Computed values

According to binary-encounter-Bethe (BEB) theory on G0W0 levels//ωB97X-D3(BJ), gaseous Ti(MeCp)Cl3 (name: trichloro(methylcyclopentadienyl)titanium) (remark: not checked against measurements) has a total electron impact ionisation cross-section at 70 eV of 28.1 Å², a total electron impact ionisation cross-section at 100 eV of 27.2 Å², a total electron impact ionisation cross-section at 200 eV of 21.3 Å², a total electron impact ionisation cross-section at 500 eV of 12.4 Å² and a total electron impact ionisation cross-section at 1000 eV of 7.47 Å².